DFT results

Crystal	Symmetry	System	Method	net spin moment [μB/atom]
Ge2VSbTe5	P3m1	-0.8% biaxial strain in the (0001) plane	LDA	0.23
pyrochlore In2Mn2O7	-	-	r2SCAN	0.55
FePtNi6	P4/mmm	+3% uniaxial strain along [110]	optB88-vdW	0.84
ordered FeTa2S2.5Se2.5	Cm	spins ferromagnetic	LDA	0.00
MgCo6P4	P-6m2	on the lattice of MgRh6P4	r2SCAN	0.34
ordered CoNiGe0.5Si0.5	P-6m2	on the lattice of Ir2Ni2GeSi	PBE	0.31
CuCrS2	R3m	+2% biaxial strain in the (0001) plane, other dimensions held	LDA	0.75
Cs2MnSnTe4	Fddd	-	r2SCAN	0.62